First-principles data

Pt substituted for one Si atom 5.4 Å below the Si-terminated C49-TiSi2(021) surface, a < c < b setting / rev-vdW-DF2 (remark: this method missed its lab check on pure metals; the real surface would probably be partly covered by its own adatoms) / reaction energy ΔE for host + Pt(s) → Pt-substituted host + Si(s): 0.40 eV
Ir in place of one Ni atom in the top plane of the ferromagnetic Ni(111) surface / BEEF-vdW on rescaled rev-vdW-DF2 geometries (remark: the same calculation in rev-vdW-DF2 missed its lab check on pure metals) / Ir_Ni defect formation energy (μ_Ir from solid Ir, μ_Ni from ferromagnetic bulk Ni): 0.07 eV / energy of the impurity at this site relative to the same kind of site 4.0 Å deep (negative means more stable here): -0.03 eV